Computed values

According to r²SCAN + SOC, holes in orthorhombic K₃AuGe₄ (space group Pmmn) (remark: The undoped crystal's own electrons and holes change the coefficient by 10 μV/K or more up to 10¹⁸ per cm³ at 900 K, and the second set's often at heavier doping and lower temperature too. Those values hang on the gap, and on giving electrons and holes the same relaxation time. r2SCAN usually makes a gap too narrow. HSE06 gives these bands a gap of 1.13 eV) has a S (300 K, doping 1e+18 cm⁻³) of 583 uV/K, a S (300 K, doping 1e+19 cm⁻³) of 384 uV/K, a S (300 K, doping 1e+20 cm⁻³) of 186 uV/K and a S (300 K, doping 1e+21 cm⁻³) of 54 uV/K.